A sheet of BiSbI6 (R3) (1 layer) was studied in PBEsol+D3, where its electron affinity equals 4.0 eV.
A 2D form of W3Te2Se4 was studied in PBE, where its electron affinity equals 3.5 eV.
Experiment gives Al2O3 (phase not stated) an electron affinity of 1.92 eV. Within HSE06, a (100) slab of θ-Al2O3 (t_film = 11.6 Å) is found to have an electron affinity of 2.1 eV.
The (11-20) surface of CdZnSe2 (P3m1) (6.2 Å film) was studied in r2SCAN, where its electron affinity equals 3.7 eV.